Relaxed structures from a DFT study of interstitial H next to interstitial H in HfZrO4 (Pc); polar orthorhombic phase, Hf and Zr in alternate (001) planes

They can include metastable forms, forms that only their symmetry keeps from distorting, and reference structures, such as a clean host or a free molecule. Many lattices were held, and may come from another functional. Learned potentials proposed many of the starting structures, and made any amorphous part.

A supercell with the defect (2 H, 16 Hf, 64 O and 16 Zr atoms, charge -2), relaxed in r2SCAN:
98
Lattice="10.5309 0 -0.0159 -0.0154 5.0511 10.1562 5.2654 -10.1022 -0.008" pbc="T T T"
Hf 10.705 -8.95 -0.005
Hf 8.021 -6.274 0.028
Hf 5.438 -3.878 -0.003
Hf 10.649 -3.85 -0.008
Hf 8.079 -1.145 0.019
O 11.909 -5.215 1.202
O 4.01 -4.822 1.233
O 6.664 -5.234 1.257
O 9.287 -4.834 1.283
O 1.403 -0.185 1.25
O 6.663 -0.18 1.271
O 4.035 0.191 1.259
O 9.282 0.283 1.313
O 5.977 -7.902 1.734
O 13.798 -7.172 1.745
O 11.201 -7.924 1.773
O 8.577 -7.218 1.838
O 3.28 -2.142 1.814
O 5.886 -2.905 1.86
O 11.196 -2.928 1.896
O 8.49 -2.092 1.951
Zr 5.098 -6.213 2.45
Zr 10.356 -6.234 2.528
Zr 12.982 -3.856 2.509
Zr 10.331 -1.178 2.499
Zr 7.735 1.208 2.54
Zr 7.707 -3.853 2.554
Zr 5.088 -1.181 2.564
Zr 2.43 1.17 2.558
O 6.46 -5.242 3.793
O 11.746 -5.226 3.773
O 9.091 -4.88 3.823
O 3.864 -4.831 3.811
O 1.155 -0.166 3.82
O 6.458 -0.172 3.832
O 3.83 0.186 3.825
O 9.064 0.194 3.868
O 15.073 -7.269 4.092
O 7.159 -7.91 4.317
O 12.384 -7.859 4.267
O 9.817 -7.25 4.369
O 7.149 -2.862 4.388
O 12.455 -2.864 4.373
O 4.541 -2.189 4.386
O 9.809 -2.209 4.36
Hf 13.388 -6.232 4.984
Hf 10.704 -3.883 5.044
Hf 8.051 -6.251 5.076
Hf 5.436 -3.911 5.106
Hf 2.795 -1.167 5.083
Hf 8.08 -1.187 5.105
Hf 5.486 1.187 5.111
Hf 10.614 1.266 5.124
O 12.004 -5.289 6.304
O 6.766 -5.157 6.272
O 9.371 -4.882 6.327
O 11.989 -0.168 6.328
O 4.097 0.186 6.342
O 8.854 2.515 6.334
O 14.591 -4.996 6.37
O 6.763 -0.142 6.358
O 9.418 0.065 6.396
O 0.875 2.316 6.746
O 5.93 -2.875 6.896
O 11.231 -2.927 6.862
O 3.321 -2.181 6.891
O 8.593 -2.223 6.882
O 6.08 2.197 6.945
O 3.413 2.861 6.877
Zr 10.397 -6.224 7.592
Zr 7.73 -3.905 7.589
Zr 13.032 -3.899 7.583
Zr 5.138 -1.164 7.628
Zr 2.467 1.191 7.592
Zr 10.389 -1.258 7.653
Zr 7.891 1.283 7.702
Zr 10.214 3.654 7.816
H 9.854 1.842 8.279
H 8.345 3.349 8.263
O 6.488 -5.27 8.849
O 11.753 -5.231 8.887
O 9.119 -4.878 8.879
O 14.411 -4.731 8.937
O 6.469 -0.179 8.9
O 11.723 -0.156 8.86
O 3.839 0.207 8.878
O 9.058 0.038 8.963
O 7.145 -2.881 9.405
O 12.396 -2.83 9.38
O 1.863 2.207 9.417
O 4.548 2.868 9.449
O 9.769 -2.246 9.461
O 4.545 -2.141 9.466
O 7.239 2.089 9.658
O 9.976 3.163 9.99
Hf 5.425 -3.895 10.124
Hf 13.302 -1.158 10.101
Hf 2.779 3.89 10.137

A supercell with the defect (2 H, 16 Hf, 64 O and 16 Zr atoms, charge -2), relaxed in HSE06:
98
Lattice="10.5309 0 -0.0159 -0.0154 5.0511 10.1562 5.2654 -10.1022 -0.008" pbc="T T T"
Hf 10.705 -8.945 0.005
Hf 8.018 -6.28 0.037
Hf 5.437 -3.873 0.006
Hf 10.653 -3.847 0.003
Hf 8.079 -1.153 0.025
O 11.924 -5.201 1.211
O 4.023 -4.837 1.243
O 6.673 -5.226 1.264
O 9.299 -4.846 1.288
O 1.412 -0.176 1.254
O 6.674 -0.166 1.276
O 4.046 0.179 1.263
O 9.292 0.27 1.324
O 5.986 -7.888 1.724
O 13.812 -7.19 1.735
O 11.214 -7.905 1.76
O 8.587 -7.233 1.828
O 5.899 -2.888 1.846
O 3.292 -2.159 1.797
O 11.209 -2.91 1.88
O 8.503 -2.11 1.937
Zr 5.1 -6.218 2.462
Zr 10.354 -6.235 2.537
Zr 12.98 -3.852 2.519
Zr 10.327 -1.178 2.512
Zr 7.734 1.209 2.546
Zr 7.703 -3.851 2.563
Zr 5.083 -1.183 2.572
Zr 2.425 1.172 2.568
O 6.443 -5.225 3.792
O 11.728 -5.21 3.775
O 9.077 -4.89 3.825
O 3.847 -4.844 3.817
O 6.435 -0.153 3.832
O 1.133 -0.145 3.82
O 3.804 0.168 3.822
O 9.044 0.182 3.87
O 15.065 -7.277 4.091
O 7.151 -7.894 4.305
O 12.381 -7.848 4.257
O 9.802 -2.217 4.347
O 9.812 -7.261 4.352
O 7.14 -2.846 4.37
O 12.445 -2.848 4.355
O 4.533 -2.2 4.367
Hf 13.387 -6.238 4.999
Hf 8.057 -6.254 5.084
Hf 5.437 -3.904 5.114
Hf 10.705 -3.874 5.055
Hf 2.796 -1.174 5.095
Hf 8.079 -1.191 5.116
Hf 5.49 1.196 5.123
Hf 10.612 1.272 5.134
O 12.017 -5.271 6.312
O 6.794 -5.129 6.261
O 9.39 -4.894 6.335
O 12.007 -0.152 6.333
O 4.114 0.174 6.346
O 8.857 2.509 6.338
O 14.604 -5.004 6.38
O 6.779 -0.128 6.362
O 9.432 0.055 6.397
O 0.876 2.326 6.747
O 5.945 -2.854 6.883
O 11.245 -2.907 6.854
O 3.334 -2.2 6.877
O 8.607 -2.237 6.871
O 6.094 2.216 6.931
O 3.424 2.846 6.862
Zr 10.396 -6.225 7.601
Zr 7.729 -3.9 7.6
Zr 13.033 -3.899 7.595
Zr 5.133 -1.168 7.64
Zr 2.464 1.197 7.601
Zr 10.386 -1.258 7.665
Zr 7.887 1.28 7.708
Zr 10.205 3.644 7.826
H 9.845 1.826 8.271
H 8.337 3.35 8.259
O 6.474 -5.26 8.846
O 11.742 -5.223 8.889
O 9.105 -4.891 8.88
O 14.401 -4.739 8.947
O 6.451 -0.17 8.901
O 11.709 -0.149 8.864
O 3.82 0.195 8.88
O 9.041 0.026 8.961
O 7.133 -2.872 9.394
O 12.39 -2.821 9.367
O 9.759 -2.259 9.446
O 4.535 -2.151 9.449
O 1.855 2.217 9.401
O 4.539 2.856 9.43
O 7.228 2.094 9.639
O 9.966 3.153 9.97
Hf 5.421 -3.894 10.13
Hf 13.301 -1.164 10.112
Hf 2.775 3.886 10.143

A supercell with the defect (2 H, 16 Hf, 64 O and 16 Zr atoms, charge -2), relaxed in PBEsol:
98
Lattice="10.5309 0 -0.0159 -0.0154 5.0511 10.1562 5.2654 -10.1022 -0.008" pbc="T T T"
Hf 10.706 -8.951 -0.006
Hf 8.021 -6.277 0.028
Hf 5.44 -3.879 -0.005
Hf 10.649 -3.852 -0.01
Hf 8.081 -1.145 0.019
O 11.908 -5.215 1.209
O 4.009 -4.823 1.239
O 6.665 -5.233 1.264
O 9.287 -4.837 1.291
O 1.403 -0.186 1.259
O 6.663 -0.179 1.279
O 4.034 0.191 1.267
O 9.283 0.28 1.32
O 5.981 -7.898 1.732
O 13.804 -7.177 1.743
O 11.207 -7.919 1.77
O 8.58 -7.222 1.839
O 3.285 -2.146 1.812
O 5.892 -2.9 1.855
O 11.198 -2.92 1.888
O 8.499 -2.099 1.944
Zr 5.096 -6.21 2.447
Zr 10.354 -6.232 2.526
Zr 12.975 -3.857 2.507
Zr 10.328 -1.174 2.505
Zr 7.732 1.206 2.539
Zr 7.704 -3.855 2.551
Zr 5.083 -1.18 2.563
Zr 2.425 1.168 2.558
O 6.46 -5.24 3.794
O 11.744 -5.226 3.775
O 9.091 -4.876 3.826
O 3.864 -4.826 3.811
O 1.153 -0.162 3.826
O 6.456 -0.171 3.835
O 3.828 0.189 3.828
O 9.062 0.196 3.871
O 15.076 -7.261 4.091
O 7.157 -7.911 4.318
O 12.388 -7.862 4.266
O 9.819 -7.246 4.363
O 7.15 -2.862 4.382
O 12.453 -2.864 4.364
O 4.542 -2.185 4.38
O 9.809 -2.204 4.357
Hf 13.39 -6.228 4.982
Hf 10.704 -3.882 5.043
Hf 8.055 -6.249 5.074
Hf 5.438 -3.909 5.104
Hf 2.794 -1.166 5.082
Hf 8.078 -1.185 5.107
Hf 5.487 1.187 5.112
Hf 10.611 1.272 5.13
O 12 -5.286 6.309
O 6.763 -5.16 6.277
O 9.368 -4.88 6.335
O 11.986 -0.172 6.337
O 4.094 0.186 6.35
O 8.868 2.518 6.33
O 14.586 -4.994 6.377
O 6.759 -0.142 6.365
O 9.412 0.071 6.406
O 0.874 2.309 6.761
O 5.938 -2.871 6.892
O 11.235 -2.923 6.861
O 3.327 -2.187 6.886
O 8.599 -2.225 6.881
O 6.086 2.202 6.942
O 3.416 2.857 6.873
Zr 10.394 -6.223 7.591
Zr 7.729 -3.906 7.588
Zr 13.027 -3.901 7.581
Zr 5.136 -1.163 7.625
Zr 2.466 1.187 7.593
Zr 10.388 -1.255 7.653
Zr 7.892 1.288 7.705
Zr 10.208 3.658 7.813
H 9.836 1.837 8.27
H 8.327 3.341 8.25
O 6.488 -5.271 8.852
O 11.752 -5.234 8.889
O 9.118 -4.877 8.882
O 14.408 -4.736 8.939
O 6.471 -0.183 8.903
O 11.725 -0.158 8.864
O 3.841 0.204 8.881
O 9.062 0.042 8.97
O 7.148 -2.887 9.401
O 12.398 -2.835 9.376
O 1.867 2.201 9.415
O 4.548 2.869 9.442
O 9.77 -2.243 9.457
O 4.546 -2.143 9.458
O 7.242 2.086 9.653
O 9.978 3.163 9.971
Hf 5.428 -3.899 10.123
Hf 13.305 -1.16 10.1
Hf 2.779 3.888 10.136

A supercell with the defect (2 H, 16 Hf, 64 O and 16 Zr atoms, charge -2), relaxed in RPBE:
98
Lattice="10.5309 0 -0.0159 -0.0154 5.0511 10.1562 5.2654 -10.1022 -0.008" pbc="T T T"
Hf 10.705 -8.954 -0.017
Hf 8.022 -6.276 0.019
Hf 8.08 -1.142 0.011
O 11.893 -5.228 1.197
O 3.996 -4.809 1.226
O 6.654 -5.244 1.255
O 9.273 -4.824 1.28
O 1.395 -0.196 1.252
O 6.647 -0.195 1.27
O 4.022 0.203 1.258
O 9.269 0.295 1.304
O 5.972 -7.914 1.751
O 11.191 -7.936 1.789
O 13.787 -7.161 1.764
O 3.27 -2.129 1.839
O 8.567 -7.208 1.858
O 5.877 -2.917 1.88
O 11.181 -2.938 1.916
O 8.484 -2.08 1.971
Zr 5.096 -6.212 2.436
Zr 10.355 -6.229 2.515
Zr 7.708 -3.856 2.542
Zr 12.978 -3.859 2.495
Zr 10.331 -1.171 2.492
Zr 2.434 1.164 2.549
Zr 7.728 1.204 2.53
Zr 5.087 -1.178 2.555
O 6.476 -5.259 3.786
O 11.757 -5.241 3.761
O 9.104 -4.863 3.812
O 3.878 -4.811 3.794
O 1.174 -0.185 3.815
O 6.474 -0.19 3.825
O 3.85 0.206 3.82
O 9.08 0.209 3.858
O 15.095 -7.247 4.101
O 7.178 -7.937 4.335
O 12.397 -7.877 4.274
O 9.834 -7.227 4.385
O 7.17 -2.885 4.405
O 12.475 -2.888 4.388
O 4.561 -2.167 4.403
O 9.829 -2.186 4.376
Hf 13.388 -6.224 4.964
Hf 10.703 -3.885 5.032
Hf 8.049 -6.248 5.066
Hf 5.436 -3.912 5.095
Hf 2.794 -1.166 5.073
Hf 8.078 -1.183 5.098
Hf 5.485 1.183 5.103
Hf 10.618 1.261 5.116
O 11.985 -5.305 6.298
O 6.73 -5.191 6.283
O 9.346 -4.869 6.321
O 11.966 -0.188 6.326
O 4.076 0.2 6.341
O 8.855 2.531 6.336
O 14.569 -4.98 6.361
O 6.742 -0.156 6.358
O 9.397 0.08 6.399
O 0.868 2.299 6.767
O 5.918 -2.889 6.915
O 11.217 -2.943 6.881
O 3.31 -2.168 6.912
O 8.581 -2.214 6.901
O 3.403 2.869 6.898
O 6.073 2.185 6.97
Zr 10.393 -6.22 7.579
Zr 7.723 -3.915 7.574
Zr 13.026 -3.902 7.568
Zr 10.385 -1.255 7.64
Zr 5.139 -1.157 7.614
Zr 2.463 1.181 7.582
Zr 7.897 1.297 7.707
Zr 10.205 3.665 7.798
H 9.835 1.857 8.278
H 8.333 3.342 8.259
O 6.499 -5.289 8.841
O 11.733 -0.17 8.85
O 11.763 -5.246 8.877
O 9.128 -4.864 8.869
O 14.419 -4.725 8.917
O 6.485 -0.192 8.892
O 3.855 0.219 8.869
O 9.073 0.047 8.957
O 7.169 -2.906 9.416
O 12.416 -2.854 9.395
O 1.887 2.179 9.439
O 9.79 -2.224 9.477
O 4.566 -2.124 9.481
O 4.57 2.89 9.467
O 7.266 2.069 9.681
O 9.994 3.178 9.989
Hf 5.431 -3.898 10.116
Hf 13.304 -1.159 10.09
Hf 5.424 1.171 10.143
Hf 10.628 1.201 10.135
Hf 2.78 3.888 10.128
